At the r2SCAN+D3(BJ) level, ZrMo<sub>3</sub>S<sub>7</sub>Cl (P1) (middle pair) shows a unit-cell edge length a of 6.508 Å, a b lattice parameter of 6.525 Å, a unit-cell edge length c of 12.75 Å and a minimum distance between the two chlorine atoms of 4.579 Å.
According to r2SCAN, LaPt<sub>4</sub>Ag (F-43m) has an electronic density of states near the Fermi level (within about 0.4 eV) of 0.564 states/eV per atom.
According to LDA, a (0 1 0) slab of ordered Mg<sub>0.2</sub>Zn<sub>0.8</sub>Se<sub>0.8</sub>Te<sub>0.2</sub> (Imm2) (8.2 Å slab) has a calculated band gap E<sub>g</sub> of 1.79 eV.
At the MVS level, a (111) film of YbTl3 (about 8 Å thick) (remark: doubtful) shows an electronic density of states near the Fermi level (within about 0.2 eV) of 0.582 states/eV per atom.
At the HSE06 level, a neutral iron-on-cobalt antisite (next to 4 Fe, 5 Ni and 3 Pt) in Fe<sub>3</sub>Co<sub>2</sub>Pt<sub>3</sub>Ni<sub>4</sub> (Pm) (24-atom host supercell, chemical potentials taken from the elemental phases) (remark: doubtful: it includes the strain energy of another functional's geometry) shows a formation energy E<sub>f</sub> of 0.24 eV.
At the AM05 level, MnCr<sub>2</sub>WO<sub>8</sub> (Cmmm) (remark: not the ground state) shows an electronic density of states near the Fermi level (within about 0.4 eV) of 0.448 states/eV per atom, a spin polarization ratio near the Fermi energy of 50.29 % and a maximum site-projected spin moment of 3.035 μ_B.
According to HSE06, Te substituting for Se (next to 3 Mo) in WMo3S4Se4 (Pmm2) (1 in 8) has a calculated widest DOS gap near the Fermi level E<sub>F</sub> of 1.310 eV and a calculated occupied-unoccupied gap of 1.310 eV.
At the r2SCAN level, silver on the arsenic site in luzonite Cu<sub>3</sub>AsS<sub>4</sub> (1 out of 4) shows a unit-cell edge length a of 5.265 Å, a unit-cell edge length c of 10.54 Å, an average distance from the dopant site to its 4 nearest neighbors of 2.419 Å and a ΔV/V (per-atom volumes) of 0.785 %.